First-principles data

revTPSS predicts that Re4CoNiSn6 in Immm (remark: doubtful: it includes the strain energy of another functional's geometry) has an enthalpy of mixing ΔH_mix from the Cmmm end members Re2CoSn3 and Re2NiSn3 of -6.411 meV per atom.